* TaRu2 in Pnma: r²SCAN interband part of Im ε(ω) at a photon energy of 0.5 eV 84, interband part of Im ε(ω) at a photon energy of 0.75 eV 53, interband part of Im ε(ω) at a photon energy of 1 eV 42, interband part of Im ε(ω) at a photon energy of 1.25 eV 38, interband part of Im ε(ω) at a photon energy of 1.5 eV 32, interband part of Im ε(ω) at a photon energy of 2 eV 33
* Ga<sub>3</sub>Pt<sub>4</sub>Ba<sub>2</sub>Ge in #115: r²SCAN absorption cross section per particle volume (C<sub>abs</sub>/V) for a small sphere immersed in water, 400 to 700 nm 26 μm²/μm³, absorption cross section per particle volume (C<sub>abs</sub>/V) for a small sphere immersed in water, 700 to 1350 nm 5.0 μm²/μm³
* UBaRbSe<sub>4</sub> in #107: r2SCAN+rVV10 electric field gradient (EFG) V<sub>zz</sub> at rubidium nuclei -0.95 ×10²¹ V/m², EFG asymmetry (Rb) 0.00, abs(C<sub>Q</sub>) for Rb 3.06 MHz, highest nuclear quadrupole resonance frequency of rubidium 1.53 MHz, electric field gradient (EFG) V<sub>zz</sub> at barium nuclei -4.93 ×10²¹ V/m², EFG asymmetry (Ba) 0.00
* Ni<sub>4</sub>Hf<sub>3</sub>Sb<sub>4</sub> in #121: r²SCAN formation energy per atom -0.67 eV/atom
* Bi<sub>2</sub>HgRb<sub>4</sub> in #166: r2SCAN+rVV10 energy above the convex hull 0.0 meV per atom, cohesive energy 1.78 eV/atom, mass per unit volume 4.54 g cm⁻³, ΔE<sub>f</sub> with SOC -0.489 eV/atom
* KLaSiC<sub>4</sub>N<sub>8</sub> in #18: r²SCAN electron band mass 3.60 m_e
* UIn<sub>2</sub>TlI<sub>6</sub> in #146: r2SCAN+U mean Bader effective charge Q<sub>B</sub> of Tl 0.64 e, mean Bader effective charge Q<sub>B</sub> of In 0.67 e, mean Bader effective charge Q<sub>B</sub> of U 1.88 e, mean Bader effective charge Q<sub>B</sub> of I -0.64 e
* UPa<sub>2</sub>K<sub>2</sub>Se<sub>6</sub> in #12: r2SCAN+rVV10 plasma frequency 0.46 eV, RMS Fermi velocity 1.19 ×10⁵ m/s, figure of merit ρ<sub>0λ</sub> 319 ×10⁻¹⁶ Ω m², smallest principal plasma frequency 0.38 eV, largest intraband plasma frequency 0.55 eV, ρλ along the most favorable axis 225 ×10⁻¹⁶ Ω m²
* UTlK<sub>2</sub>Te<sub>4</sub> in #10: HSE computed band gap E<sub>g</sub> 0.00 eV
* ThKRb<sub>2</sub>F<sub>8</sub> in #119: r²SCAN saturation magnetization 0.049 T
* Ca2Pt3 in Cmce: r²SCAN C11 203 GPa, C12 67.9 GPa, C13 80.9 GPa, C22 121 GPa, C23 85.1 GPa, C33 137 GPa
* YRh4Ag in F-43m: r²SCAN average atomic basin volume of yttrium from Bader analysis 13.8 Å³, average atomic basin volume of rhodium from Bader analysis 17.1 Å³, average atomic basin volume of silver from Bader analysis 17.7 Å³
* Au<sub>3</sub>Pd<sub>2</sub> in #123: r²SCAN mean atomic volume 16.6 Å3/atom
* Rh<sub>7</sub>Er<sub>4</sub>Sb<sub>6</sub> in #229: r²SCAN closest Rh–Sb contact distance 2.69 angstrom, closest Er–Rh contact distance 3.07 angstrom
* Ti6CoAs2 in P-62m: r²SCAN ρλ along the worst axis 66.4 ×10⁻¹⁶ Ω m²
* IrEu<sub>3</sub>O<sub>7</sub> in #63: HSE computed E<sub>g</sub>^dir 1.18 eV
* BaPtAs<sub>2</sub>O<sub>8</sub> in #147: r²SCAN abs(C<sub>Q</sub>) for As 45.9 MHz, highest nuclear quadrupole resonance frequency of arsenic 22.9 MHz
* Ga<sub>2</sub>Cu<sub>3</sub>La<sub>2</sub> in #12: r²SCAN shortest Cu–Cu distance 2.37 angstrom, closest Cu–Ga contact distance 2.51 angstrom, closest La–Cu contact distance 3.08 angstrom
* KTlFe2Br8 in P-1: r2SCAN+U+rVV10 effective electron mass in the a direction 2.4 m_e, m<sub>e</sub>*[001] 29 m_e
* Ba2AgNpSe5 in Cmc21, 237Np Mössbauer spectrum: r2SCAN+rVV10 Np isomer shift relative to NpAl<sub>2</sub> -6 mm/s
* CdCuAgGeSe<sub>4</sub> in #82: r2SCAN+rVV10 K/G 3.41, compressional wave velocity 3.87 km/s, transverse elastic wave velocity v<sub>t</sub> 1.78 km/s, Debye sound velocity v<sub>D</sub> 2.00 km/s, characteristic Debye temperature Θ 206 K, κ<sub>ph</sub>,min 0.49 W m-1 K-1
* Tl<sub>2</sub>Ti(IO<sub>3</sub>)<sub>6</sub> in R-3: r2SCAN + spin-orbit coupling spin splitting of the valence band 0.00 meV, valence-band spin-splitting strength α<sub>v</sub> 0.00 eV Å, spin splitting of the conduction band 0.00 meV, conduction-band spin-splitting constant α 0.00 eV Å
* AlZnYCa in #216: r²SCAN formation energy per atom -0.32 eV/atom
* CsBaScBr6 in P-31c: r2SCAN+rVV10 formation energy per atom -2.12 eV/atom